## GaAs (gallium arsenide), C_As-Ga_As, charge +1, atom: As with 4 Ga at 2.45 to 2.50 Å, 4.2 Å from the defect
HSE06 ΔSCF on r²SCAN geometries results
remark: such values missed their lab check; the ground state's spin is unsure; one k-point can split like atoms by about 0.3 eV
core-level As 3d binding-energy shift (relative to the perfect crystal): 0.31 eV